First-principles data

PET-OMAD-S (machine-learned potential) run on rock-salt zirconium(IV) carbide, +2.25% biaxial strain parallel to (001) finished: total energy per atom referenced to zero strain = 20.99 meV/atom, average in-plane stress (tensile positive) = 11.12 GPa
PET-OMat-S (machine-learned potential) run on zinc-blende boron monophosphide, +2.4% strain applied along the [111] axis finished: total energy per atom referenced to zero strain = 7.276 meV/atom, uniaxial stress σ (positive in tension) = 8.289 GPa
PET-MAD-S 1.6 (machine-learned potential) run on zinc-blende gallium monoarsenide (F-43m, No. 216), +2.4% biaxial strain parallel to (001) finished: total energy per atom referenced to zero strain = 8.002 meV/atom, average in-plane stress (tensile positive) = 2.325 GPa
SevenNet-l3i5 (machine-learned potential) run on magnesium germanium nitride (MgGeN2) (P3m1, No. 156), ε_biax = +1.5% in the (0001) plane, all other strains zero finished: total energy per atom referenced to zero strain = 5.808 meV/atom, average in-plane stress (tensile positive) = 4.863 GPa
DFT-PBEsol run on alpha-magnesium dihydride (P42/mnm, No. 136), uniaxial ε_[110] = +1%, ε_⊥ = 0 finished: total energy per atom referenced to zero strain = 0.269 meV/atom
SevenNet-0 (machine-learned potential) run on Hf2Pd (I4/mmm), +0.5% biaxial strain in the (001) plane finished: total energy per atom referenced to zero strain = 0.379 meV/atom, average in-plane stress (tensile positive) = 0.623 GPa
SCAN run on cubic cadmium(II) telluride, +1% biaxial strain parallel to (001) finished: total energy per atom referenced to zero strain = 1.191 meV/atom, average in-plane stress (tensile positive) = 0.385 GPa
PET-OMat-S+D3(BJ) (machine-learned potential) run on zinc-blende InP (F-43m), +1% uniaxial strain along [111] finished: total energy per atom referenced to zero strain = 0.747 meV/atom, uniaxial stress σ (positive in tension) = 0.978 GPa
DFT-PBEsol run on magnesium aluminium oxide spinel, -2% strain applied along the [001] axis finished: total energy per atom referenced to zero strain = 1.879 meV/atom, uniaxial stress σ (positive in tension) = -2.954 GPa
PET-MAD-S 1.6 (machine-learned potential) run on alpha-titanium, +1.6% biaxial strain parallel to (0001) finished: total energy per atom referenced to zero strain = 5.708 meV/atom, average in-plane stress (tensile positive) = 3.246 GPa
DFT-PBEsol run on fluorite-type AuIn2, -1% biaxial strain parallel to (001) (remark: doubtful) finished: total energy per atom referenced to zero strain = 0.895 meV/atom
GFN1-xTB (tight binding) run on Ga2AlAs3 (I-4m2, No. 119), +0.75% strain applied along the [100] axis finished: total energy per atom referenced to zero strain = 0.301 meV/atom, uniaxial stress σ (positive in tension) = 0.541 GPa
PET-MAD-S 1.6 (machine-learned potential) run on phi-AgIn2, +0.5% biaxial strain parallel to (001) finished: total energy per atom referenced to zero strain = 0.246 meV/atom, average in-plane stress (tensile positive) = 0.357 GPa
r2SCAN+rVV10 run on B2NAs (P-4m2, No. 115), +1% biaxial strain parallel to (001) finished: total energy per atom referenced to zero strain = 2.505 meV/atom, average in-plane stress (tensile positive) = 4.380 GPa
MACE-MPA-0 (machine-learned potential) run on HfSiC2 (R3m, No. 160), ε_biax = +1% in the (0001) plane, all other strains zero finished: total energy per atom referenced to zero strain = 2.506 meV/atom, average in-plane stress (tensile positive) = 2.875 GPa
GFN1-xTB (tight binding) run on fcc iridium, -3% biaxial strain parallel to (001) finished: total energy per atom referenced to zero strain = 35.67 meV/atom, average in-plane stress (tensile positive) = -13.36 GPa
PET-OMAD-S (machine-learned potential) run on SrMg2N2 (P-3m1, No. 164), +1.6% biaxial strain parallel to (0001) finished: total energy per atom referenced to zero strain = 4.834 meV/atom, average in-plane stress (tensile positive) = 3.343 GPa
MACE-MPA-0 (machine-learned potential) run on AlB2-type YB2 (P6/mmm), +2% uniaxial strain along [11-20], other dimensions held finished: total energy per atom referenced to zero strain = 5.245 meV/atom, uniaxial stress σ (positive in tension) = 6.869 GPa
DFT-PBEsol run on titanium orthosilicate (TiSiO4) (I-4m2, No. 119), +1.2% strain applied along the [110] axis finished: total energy per atom referenced to zero strain = 0.986 meV/atom, uniaxial stress σ (positive in tension) = 2.767 GPa
DFT (LDA) run on SrGaGeH (P3m1, No. 156), ε_biax = +1.5% in the (0001) plane, all other strains zero finished: total energy per atom referenced to zero strain = 4.528 meV/atom, average in-plane stress (tensile positive) = 2.536 GPa
SevenNet-0 (machine-learned potential) run on α-gallium mononitride, -3% biaxial strain parallel to (0001) finished: total energy per atom referenced to zero strain = 27.14 meV/atom, average in-plane stress (tensile positive) = -12.91 GPa
Tersoff (force field) run on ordered Ge0.25Si0.75 (P3m1, No. 156), uniaxial ε_[0001] = -1.5%, ε_⊥ = 0 finished: total energy per atom referenced to zero strain = 2.706 meV/atom, uniaxial stress σ (positive in tension) = -2.825 GPa
PET-OMAD-S (machine-learned potential) run on bcc wolfram, -2% biaxial strain parallel to (001) finished: total energy per atom referenced to zero strain = 17.84 meV/atom, average in-plane stress (tensile positive) = -9.354 GPa
LAK run on ordered ZnS0.5Te0.5 (P-4m2, No. 115), ε_biax = +3% in the (001) plane, all other strains zero finished: total energy per atom referenced to zero strain = 19.23 meV/atom, average in-plane stress (tensile positive) = 3.791 GPa